crystal & space group & system & method & remark & result \\
\hline
SiH$_{3}$OH* → SiH$_{3}$* + OH* on Si-terminated tetragonal WSi$_{2}$(112) & - & - & optB88-vdW//rev-vdW-DF2 & the same calculation in rev-vdW-DF2 missed its lab check & activation barrier from the adsorbed reactant 0.43 eV; energy of the transition state relative to the gas-phase reactant -0.18 eV \\
B-N bond breaking by OH⁻(aq) in SiBN modeled as a B(OH)$_{2}$-NHSiH$_{3}$ cluster & - & 3 additional explicit H₂O, etchant at 1 mol L⁻¹, associative reaction path & LC-ωPBE-D3(BJ)/SMD//B3LYP-D4 & this method missed its lab check & Gibbs energy of the product complex relative to the separated reactants (25 °C) -14.5 kJ/mol \\
a-SiO$_{2}$ (4.1 OH/nm²) & - & band of the O-H stretch of hydrogen-bonded OH bonded to Si (the higher in wavenumber of 2 such; one mode per cell) at the reacting site before the step O-H* + O-SiCl3* → (O)2SiCl2* + HCl (earlier: SiCl4 binds at O-H and loses Cl as HCl), cell area 1.5 nm² & rev-vdW-DF2 & not checked against measurements; one small patch, and a learned potential made the glass & infrared intensity (per cell, field normal to the surface) 31 km/mol \\
the aqueous cleavage of the Si-O bond of Si(OH)-O at a bridgehead of the cage Si(OSiH2O)3SiH (a cluster model of SiO2) by HF with H3O⁺ & - & 3 further explicit waters, etchant at 1 mol/L, its parts already together, associative path & r2SCAN-D4/SMD//B3LYP-D4 & this method missed its lab check; the change with temperature is unreliable & log10 of the Eyring rate per bond in s⁻¹ (80 °C, 1 mol/L of preassociated etchant) 0.8 \\
gaseous LiC4H9O in the saturated vapor over solid Li8(OtBu)8 & - & 1 formula unit per primitive cell of the I-4 molecular crystal & rev-vdW-DF2 & this method missed its lab check on differences between like compounds; melting and decomposition are ignored; this method overstates metal-organics' vapor pressures, on average over tenfold; the crystal's structure is less sure, from a coarse mesh; this functional's sublimation energies depend on the pseudopotentials & mole fraction (at the temperature where the vapor pressure is 1 Torr) 2.2e-08 \\
dissociative electron attachment to gas-phase TaO$_{2}$H yielding H⁻ and TaO$_{2}$ & - & - & ωB97M-V//ωB97X-D3(BJ) & not checked against measurements & thermochemical threshold energy at 0 K 2.33 eV \\
organosilicate glass (SiCOH) with 25% of its bridges as Si-CH$_{2}$-Si (Si$_{32}$C$_{16}$O$_{48}$H$_{32}$ model) & - & one triplet O2 molecule & transition-state theory on PBE0-D3(BJ) on r2SCAN+rVV10 geometries & not checked against measurements; the glass is a bond-switching model; the search can miss sites where the gas takes an electron or reacts; uncertain by an order of magnitude or more; a real film may be far more permeable & log10 of the permeability in mol/(m s Pa) (dilute gas, 25 °C, median over 5 cells) -24.0; log10 of the permeability in mol/(m s Pa) (dilute gas, 200 °C, median over 5 cells) -20.5; log10 of the permeability in mol/(m s Pa) (dilute gas, 400 °C, median over 5 cells) -18.7 \\
Ge (Fd-3m) with Bi on 1.56% of the Ge sites (6.8×10²⁰ cm⁻³) & - & periodic array of neutral dopants, at the undoped r2SCAN lattice, no spin-orbit coupling, conduction band edge taken at L & LAK on r2SCAN geometries & not checked against measurements & dopant scattering potential for electrons (rms matrix element times cell volume, between states 0.96 Å⁻¹ apart and 0.02 eV from the band edge) 36 eV Å³ \\
OH-terminated amorphous InGaZnO$_{4}$ (6.9 OH nm⁻²) & - & reaction O-H* + SnMe4 → O-SnMe3* + CH4 (first ligand exchange), 1.16 nm² supercell & HSE06-D3(BJ)//r2SCAN+rVV10 & one patch of a glass that a learned potential made & calculated gap of the thin slab with its surface states (before the step) 3.00 eV; highest occupied level of the slab (before the step, relative to vacuum) -6.69 eV; lowest unoccupied level of the slab (before the step, relative to vacuum) -3.68 eV; calculated gap of the thin slab with its surface states (at the transition state) 2.99 eV; calculated gap of the thin slab with its surface states (after the step, with any gaseous product gone) 3.00 eV; highest occupied level of the slab (after the step, with any gaseous product gone, relative to vacuum) -6.31 eV \\
bilayer of WSSe (S-W-Se from the bottom) on WSSe (Se-W-S from the bottom) sliding from AbA BcB to AbA CaC stacking & - & stacking sequence read from the bottom up, capital letters denote anions & LDA & not checked against measurements & energy of a shear domain wall (Frenkel-Kontorova model) 1.117 eV/nm; energy of a tensile domain wall (Frenkel-Kontorova model) 1.753 eV/nm; width of a tensile domain wall (Frenkel-Kontorova model) 5.95 nm \\
the first transition state in the aqueous oxidation of the Si-Si bond of SiH2(OH)-SiH2PH2 (a cluster model of phosphorus-doped silicon) by H2O2 & - & 3 further explicit waters, etchant at 1 mol/L, multistep oxidation; at this point: Si-O forms and H transfer & ωB97M-V/SMD//B3LYP-D4 & - & Si-Si Wiberg bond order (bond to the leaving group) 0.92; intrinsic atomic orbital charge on the central Si 0.89 e; intrinsic atomic orbital charge on the leaving Si 0.31 e; Si-O Wiberg bond order (forming bond) 0.32 \\
Ru adatom on a free-standing 1T-TiS$_{2}$ monolayer containing a single top-layer S vacancy & - & as adsorbed, incident from above & r2SCAN+rVV10 & - & Bader charge of Ru 0.07 e; Hirshfeld moment of Ru 0.50 μB; net spin moment 2 μB; shortest Ru-Ti distance 2.20 Å; shortest Ru-S distance 2.27 Å \\
the gas-phase dissociative ionization e⁻ + Ir(NH3) → Ir⁺ + NH3 + 2 e⁻ & - & - & r2SCAN-D4//ωB97X-D3(BJ) & not checked against measurements; a ground state's spin is unsure & thermochemical threshold energy at 0 K 9.87 eV \\
zinc blende AlN with In on 25% of the cation sites & - & stress-free, one quasi-random Al36In12N48 cell & r2SCAN+rVV10 & - & mean Bader charge of Al 2.49 e; mean Bader charge of In 1.52 e; mean Bader charge of N -2.25 e \\
Ga dangling bond (backed by three N) with added H near the interface of SiO2 on the polar faces of Al0.25Ga0.75N & - & depth 0.5 Å in Al$_{0.25}$Ga$_{0.75}$N from interface 1 between metal-polar (0001) Al$_{0.25}$Ga$_{0.75}$N and SiO$_{2}$ & r2SCAN & one site in one model; shallow levels aren't counted; a lower structure may be missing; the passivant doesn't stay bonded at the defect; the defect moves or rebonds away from this site & stable charge with the Fermi level at the VBM of Al0.25Ga0.75N 2 e; stable charge with the Fermi level at the CBM of Al0.25Ga0.75N 0.00 e \\
NiSi & Pnma, #62 & (111) slab, outer planes as cut: Si/Si/Ni/Si at depths of 0.0/0.1/0.2/0.4 Å, axes: 5.2 × 3.4 × 5.6 Å & rev-vdW-DF2 & not checked against measurements & surface energy (at mid-range chemical potentials) 2.1 J/m2; surface energy (Si-poor limit) 2.1 J/m2; surface energy (Si-rich limit) 2.0 J/m2 \\
AB-type thermal ALD process for TaSi$_{2}$ on Si-terminated TaSi$_{2}$(10-12) (A = TaCp(CO)4, B = SiH$_{2}$I$_{2}$) & - & doses: 10 Pa for 2 s then 100 Pa for 10 s, with 5 s purges & a mean-field microkinetic model on rev-vdW-DF2 (worse than guessing on published processes) & this model missed its lab check; the model has no sink for the precursor's carbon, so any that stays limits growth; saturation is unsure, as dense layers rebuild the surface; no growth of TaSi2, with solid SiC favoured; that may be false, as this functional puts deposition too far uphill & net Si growth per cycle (100 °C) 0.00 atoms/nm²; net Ta growth per cycle (100 °C) 0.00 atoms/nm²; net Si growth per cycle (200 °C) 0.00 atoms/nm²; net Ta growth per cycle (200 °C) 0.00 atoms/nm²; net Si growth per cycle (300 °C) 0.00 atoms/nm²; net Ta growth per cycle (300 °C) 0.00 atoms/nm² \\
Zn-Hf co-doped wurtzite GaN with 12.5% Zn and 12.5% Hf on the cation sites & - & zero external stress, single Ga$_{36}$Zn$_{6}$Hf$_{6}$N$_{48}$ SQS cell, concerted ferroelectric switching via layered hexagonal geometry & r2SCAN+rVV10 & this method missed its lab check; real films switch at far lower fields & intrinsic coercive field from the path's steepest slope (forward) 25.7 MV/cm; intrinsic coercive field from the path's steepest slope (backward) 27.1 MV/cm \\
perovskite SrTiO$_{3}$:Ba (4 Ba_Sr per 8 f.u.) & - & one quasi-random cell, stress-free, space group Cc, pseudocubic axes a ≤ b ≤ c, single domain at 0 K and fixed strain & r2SCAN+rVV10 with PBEsol's Born charges and ε∞ & this method missed its lab check; functionals disagree over twofold along one direction; the cell is polar, so this may be a frozen ferroelectric's response; omits the quantum motion that keeps real SrTiO3 non-polar & mean static permittivity 110; static permittivity along a 120; static permittivity along b 120; static permittivity along c 90.5 \\
a-InGaZnO (In:Ga:Zn = 4:2:3) & - & O atom (bonded to 2 In, 1 Ga and 1 Zn; 3.03 Å from the defect) at interstitial H (charge -1; as H on metal; nearest metals In at 1.8 Å, Ga at 2.3 Å, Ga at 2.7 Å, Zn at 2.8 Å and Zn at 3.0 Å) & r2SCAN & such values missed their lab check; a learned potential made the glass; usually not the lowest form at this charge & quadrupole coupling C_Q of ¹⁷O 2.22 MHz; field-gradient asymmetry η 0.05 \\
bare TiN(100) surface & - & reaction SiMe2(NMe2)2 → SiMe2(NMe2)* + NMe2* (dissociative adsorption), 1.16 nm² surface cell & r2SCAN+rVV10 & crowded by its periodic images & zero-point correction to the transition-state energy (relative to the separated reactants) -0.05 eV \\
CuAu-ordered Ga$_{0.5}$Al$_{0.5}$As & P-4m2, #115 & Au$_\text{i}$ defect, ordered alloy & r2SCAN with HSE06 band edges & a lower state may be missing; such peaks were too low in GaN & emission peak if radiative (hole capture at charge -1) 0.78 eV \\
hexafluorobutadiene adsorbed on bare Ge(100), with buckled dimers (p(2×2)) & - & coverage 0.78 per nm², intact & r2SCAN+rVV10 & this method missed its lab check & adsorption energy (negative if bound) -2.24 eV \\
zinc-blende GaAs & F-43m & Si on As's site next to a vacancy of As, charge +2, atom: Ga with 1 Si at 2.33 Å and 2 As at 2.41 Å, 2.3 Å from the defect & HSE06 ΔSCF on r2SCAN geometries & such values missed their lab check, which had only other elements; one k-point can split like atoms by about 0.3 eV & core-level Ga 2p binding-energy shift (relative to the perfect crystal) 0.55 eV \\
otherwise H-terminated Si(001)-(2×1) & - & reaction CH3* + H* → CH4(g) (recombinative desorption) at the two atoms of one dimer (Si-CH3 and Ge-H), 2.36 nm² surface cell & RPBE//r2SCAN+rVV10 & r2SCAN+rVV10 missed its lab check on barriers; a higher saddle may lie on the way; other bonds change too; the surface rearranged as it relaxed & activation barrier 2.39 eV; reverse barrier (from the adsorbed products) 1.29 eV \\
gas-phase reaction HfI4 + SiH(OSiH3)3 → Hf(Si(OSiH3)3)I3 + HI & - & second reactant: a molecular model of a hydride; surface modeled: silica & r2SCAN-D4//ωB97X-D3(BJ) & not checked against measurements; the saddle lies below the separated products; another of the model's groups binds in the highest saddle, which may lie too low & activation enthalpy at 298 K (from separated reactants, singlet path) 187.6 kJ/mol \\
gas-phase ion-pair formation e⁻ + InH2(OSiMe3) → InH2⁺ + OSiMe3⁻ + e⁻ & - & - & r2SCAN-D4//ωB97X-D3(BJ) & not checked against measurements & thermochemical threshold energy at 0 K 7.94 eV \\
PtAl$_{2}$ & Fm-3m, #225 & (311) slab, outer planes as cut: Pt/Al/Al/Pt at depths of 0.0/0.4/1.3/1.8 Å & r2SCAN+rVV10//rev-vdW-DF2 & not checked against measurements & surface energy (at mid-range chemical potentials) 2.1 J/m2 \\
zinc-blende GaP & F-43m & vacancy of Ga next to a vacancy of P, charge -1, spin 1/2, about Cs symmetry, nucleus: Ga with 4 P at 2.36 to 2.39 Å, 6.78 Å from the atom with the most spin & PBEsol on HSE06 geometries & this charge is never the stable one; the isotropic part lacks core polarization & isotropic ⁶⁹Ga hyperfine coupling a 18.8 MHz; axial ⁶⁹Ga hyperfine coupling b (A∥ = a + 2b) 1.70 MHz \\
HfSiTe & P4/nmm, #129 & r2SCAN-optimized geometry & PBEsol & without dispersion, so weakly bound layers or chains may lie too far apart & mean Fermi velocity 7.14 ×10⁵ m/s \\
H atom transfer from adsorbed CH$_{3}$C(CH)CH$_{3}$ to the Al-terminated Al$_{3}$Ti(110) surface, leaving CH$_{3}$C(C)CH$_{3}$* & - & - & rev-vdW-DF2 & this method missed its lab check & activation barrier from the adsorbed reactant 0.48 eV \\
gas-phase reaction SnHCl$_{2}$⁻ → SnCl$_{2}$ + H⁻ & - & - & ωB97M-V//ωB97X-D3(BJ) & not checked against measurements & dissociation energy at 0 K 3.53 eV \\